Crystal; Space group; Case; Method; Remark; Electronic density of states near the Fermi level (within about 0.2 eV) [states/eV per atom]
Mg2Pb (10-10); P-3m1, No. 164; thickness t = 8.8 Å; r2SCAN meta-GGA; -; 0.414
I2Pd5Sc; I4/mmm, No. 139; nanosheet, 1-layer; DFT-LDA; doubtful; 0.488
FeLiP (100); P4/nmm, No. 129; thickness t = 3.6 Å; DFT-LDA; doubtful; 1.024
CsCl-type AlRh (110); -; thickness t = 8.5 Å; DFT (PBEsol); -; 0.425